When a Ga atom (bonded to 5 O; 3.08 Å from the defect) at interstitial H (charge -1; as H on metal; nearest metals Ga at 1.6 Å, Ga at 1.7 Å, Ga at 2.7 Å, Ga at 3.1 Å and Ga at 3.1 Å) in amorphous In-Ga oxide (In:Ga = 1:5) is calculated with r2SCAN (remark: not checked against measurements; a learned potential made the glass; usually not the lowest form at this charge; without the cell's charged background, about 0.2 eV higher per unit of positive charge; with the core hole its sign may differ), the initial-state Ga 1s core-level binding energy shift relative to the Ga average in the defect-free film is -0.25 eV and the initial-state Ga 1s core-level binding energy shift relative to the same atom in the defect-free structure is -0.12 eV.
When a Ga atom (with a share of the trapped electrons; neighbours O at 1.93, 2.01, 2.01 and 2.08 Å; nearest metal Ga at 2.65 Å; 1.6 Å from the defect) at an O vacancy (charge 0; the missing O was bonded to 2 Ga and 2 Zn; nearest metals Ga at 1.5 Å, Ga at 1.6 Å, Zn at 2.5 Å, Zn at 2.8 Å and Zn at 3.3 Å) in a-InGaZnO (In:Ga:Zn = 1:1:4) is calculated with r2SCAN (remark: not checked against measurements; a learned potential made the glass; includes a lasting rearrangement of the glass; with the core hole its sign may differ), the initial-state Ga 1s core-level binding energy shift relative to the Ga average in the defect-free film is 0.38 eV and the initial-state Ga 1s core-level binding energy shift relative to the same atom in the defect-free structure is 0.12 eV.
When a Ga atom (bonded to 5 O; to 4 O without the defect; 3.50 Å from the defect) at an O vacancy holding two H (charge 0; as two H on metals; the missing O was bonded to 3 Ga; nearest metals Ga at 1.7 Å, Ga at 1.9 Å, Ga at 2.1 Å, Zn at 2.9 Å and Ga at 3.0 Å) in amorphous GaZnO_x (Ga/Zn = 5/1) is calculated with r2SCAN (remark: not checked against measurements; a learned potential made the glass; with the core hole its sign may differ), the initial-state Ga 1s core-level binding energy shift relative to the Ga average in the defect-free film is -0.04 eV and the initial-state Ga 1s core-level binding energy shift relative to the same atom in the defect-free structure is -0.04 eV.
We ran r2SCAN on a Ga atom (bonded to 4 O; 3.54 Å from the defect) at interstitial H (charge +1; as a hydroxyl; nearest metals Ga at 2.6 Å, In at 2.7 Å, In at 2.7 Å, Ga at 3.0 Å and Zn at 3.4 Å) in amorphous InGaZnO4 (remark: not checked against measurements; a learned potential made the glass; includes a lasting rearrangement of the glass; without the cell's charged background, about 0.2 eV higher per unit of positive charge; with the core hole its sign may differ) and found that its initial-state Ga 1s core-level binding energy shift relative to the Ga average in the defect-free film is -0.06 eV and its initial-state Ga 1s core-level binding energy shift relative to the same atom in the defect-free structure is -0.04 eV.
We ran r2SCAN on a Ga atom (with a share of the trapped electrons; neighbours O at 1.88, 1.89 and 1.95 Å; nearest metal Ga at 2.41 Å; 2.83 Å from the defect) at interstitial H (charge -1; as a hydroxyl; nearest metals Ga at 2.4 Å, Ga at 2.6 Å, Ga at 2.8 Å, Ga at 2.8 Å and Ga at 2.9 Å) in amorphous-phase Ga2O3 (remark: not checked against measurements; a learned potential made the glass; metals trap two of the electrons; without the cell's charged background, about 0.2 eV higher per unit of positive charge; with the core hole its sign may differ) and found that its initial-state Ga 1s core-level binding energy shift relative to the Ga average in the defect-free film is 0.07 eV and its initial-state Ga 1s core-level binding energy shift relative to the same atom in the defect-free structure is -0.13 eV.
When a Ga atom (bonded to 4 O; 2.37 Å from the defect) at an O vacancy holding two H (charge +2; as one H on metal and a hydroxyl; the missing O was bonded to 2 In and 1 Ga; nearest metals In at 2.0 Å, In at 2.1 Å, Ga at 2.8 Å, Ga at 3.0 Å and Ga at 3.4 Å) in amorphous In-Ga-Zn oxide (In:Ga:Zn = 3:2:1) is calculated with r2SCAN (remark: not checked against measurements; a learned potential made the glass; without the cell's charged background, about 0.2 eV higher per unit of positive charge; with the core hole its sign may differ), the initial-state Ga 1s core-level binding energy shift relative to the Ga average in the defect-free film is 0.36 eV and the initial-state Ga 1s core-level binding energy shift relative to the same atom in the defect-free structure is 0.34 eV.
When a Ga atom (with a share of the trapped electrons; neighbours O at 1.85, 1.87 and 1.92 Å; nearest metal In at 2.67 Å; 1.46 Å from the defect) at an O vacancy holding one H (charge -1; as H on metal; the missing O was bonded to 1 In, 1 Ga and 1 Zn; nearest metals Ga at 1.5 Å, In at 1.8 Å, Zn at 2.3 Å, In at 3.4 Å and Ga at 3.6 Å) in a-InGaZnO (In:Ga:Zn = 1:4:1) is calculated with r2SCAN (remark: not checked against measurements; a learned potential made the glass; metals trap two of the electrons, and in HSE06 such forms are almost never as stable as charge +1; without the cell's charged background, about 0.2 eV higher per unit of positive charge; with the core hole its sign may differ), the initial-state Ga 1s core-level binding energy shift relative to the Ga average in the defect-free film is -0.30 eV and the initial-state Ga 1s core-level binding energy shift relative to the same atom in the defect-free structure is 0.23 eV.
We ran r2SCAN on a Ga atom (bonded to 4 O; 3.09 Å from the defect) at an O vacancy (charge +2; the missing O was bonded to 2 Ga and 1 Zn; nearest metals Zn at 2.1 Å, Ga at 2.1 Å, Ga at 2.5 Å, Ga at 3.1 Å and Ga at 3.7 Å) in amorphous Ga-Zn oxide (Ga:Zn = 1:1) (remark: not checked against measurements; a learned potential made the glass; includes a lasting rearrangement of the glass; without the cell's charged background, about 0.2 eV higher per unit of positive charge; with the core hole its sign may differ) and found that its initial-state Ga 1s core-level binding energy shift relative to the Ga average in the defect-free film is 0.24 eV and its initial-state Ga 1s core-level binding energy shift relative to the same atom in the defect-free structure is -0.18 eV.
We ran r2SCAN on a Ga atom (with a share of the trapped electrons; neighbours O at 1.86, 1.88 and 2.03 Å; nearest metal Ga at 2.55 Å; 1.73 Å from the defect) at an O vacancy holding one H (charge -1; as H on metal; the missing O was bonded to 3 Ga; nearest metals Ga at 1.6 Å, Ga at 1.7 Å, Ga at 2.2 Å, Zn at 3.3 Å and Ga at 3.5 Å) in amorphous GaZnO_x (Ga/Zn = 2/1) (remark: not checked against measurements; a learned potential made the glass; metals trap two of the electrons; without the cell's charged background, about 0.2 eV higher per unit of positive charge; with the core hole its sign may differ) and found that its initial-state Ga 1s core-level binding energy shift relative to the Ga average in the defect-free film is 0.03 eV and its initial-state Ga 1s core-level binding energy shift relative to the same atom in the defect-free structure is -0.28 eV.
We ran r2SCAN on a Ga atom (bonded to 5 O; to 4 O without the defect; 3.64 Å from the defect) at an O vacancy holding one H (charge +1; as H on metal; the missing O was bonded to 2 In, 1 Ga and 1 Zn; nearest metals Ga at 2.1 Å, In at 2.2 Å, Zn at 2.3 Å, In at 2.9 Å and Ga at 3.5 Å) in a-InGaZnO (In:Ga:Zn = 2:3:1) (remark: not checked against measurements; a learned potential made the glass; without the cell's charged background, about 0.2 eV higher per unit of positive charge; with the core hole its sign may differ) and found that its initial-state Ga 1s core-level binding energy shift relative to the Ga average in the defect-free film is 0.04 eV and its initial-state Ga 1s core-level binding energy shift relative to the same atom in the defect-free structure is 0.02 eV.
We ran r2SCAN on a Ga atom (bonded to 4 O; 3.94 Å from the defect) at interstitial H (charge -1; as H on metal; nearest metals Zn at 1.7 Å, Zn at 1.8 Å, Zn at 2.7 Å, Zn at 3.0 Å and Zn at 3.3 Å) in amorphous Ga-Zn oxide (Ga:Zn = 1:2) (remark: not checked against measurements; a learned potential made the glass; usually not the lowest form at this charge; includes a lasting rearrangement of the glass; without the cell's charged background, about 0.2 eV higher per unit of positive charge; with the core hole its sign may differ) and found that its initial-state Ga 1s core-level binding energy shift relative to the Ga average in the defect-free film is -0.22 eV and its initial-state Ga 1s core-level binding energy shift relative to the same atom in the defect-free structure is -0.04 eV.
We ran r2SCAN on a Ga atom (bonded to 5 O; 3.39 Å from the defect) at an O vacancy (charge 0; the missing O was bonded to 2 In and 1 Ga; nearest metals Ga at 1.5 Å, In at 1.8 Å, In at 2.3 Å, Ga at 3.4 Å and Ga at 3.4 Å) in amorphous InGaO_x (In/Ga = 1/2) (remark: not checked against measurements; a learned potential made the glass; with the core hole its sign may differ) and found that its initial-state Ga 1s core-level binding energy shift relative to the Ga average in the defect-free film is 0.13 eV and its initial-state Ga 1s core-level binding energy shift relative to the same atom in the defect-free structure is 0.08 eV.
When a Ga atom (bonded to 4 O; 3.55 Å from the defect) at an O vacancy holding one H (charge -1; as H on metal; the missing O was bonded to 2 In and 1 Ga; nearest metals Ga at 1.5 Å, In at 2.0 Å, In at 2.6 Å, In at 3.2 Å and Ga at 3.2 Å) in amorphous InGaO_x (In/Ga = 2/1) is calculated with r2SCAN (remark: not checked against measurements; a learned potential made the glass; it may ionize in a larger cell; metals trap two of the electrons, and in HSE06 such forms are almost never as stable as charge +1; without the cell's charged background, about 0.2 eV higher per unit of positive charge; with the core hole its sign may differ), the initial-state Ga 1s core-level binding energy shift relative to the Ga average in the defect-free film is 0.39 eV and the initial-state Ga 1s core-level binding energy shift relative to the same atom in the defect-free structure is 0.07 eV.
When a Ga atom (neighbours O at 1.83, 1.83, 1.85 and 1.93 Å; nearest metal Ga at 3.01 Å; 2.48 Å from the defect) at interstitial H (charge +1; as a hydroxyl; nearest metals Ga at 2.4 Å, Ga at 2.5 Å, Zn at 2.8 Å, In at 3.4 Å and Zn at 3.5 Å) in a-InGaZnO (In:Ga:Zn = 1:3:6) is calculated with r2SCAN (remark: not checked against measurements; a learned potential made the glass; without the cell's charged background, about 0.2 eV higher per unit of positive charge; with the core hole its sign may differ), the initial-state Ga 1s core-level binding energy shift relative to the Ga average in the defect-free film is 0.35 eV and the initial-state Ga 1s core-level binding energy shift relative to the same atom in the defect-free structure is 0.57 eV.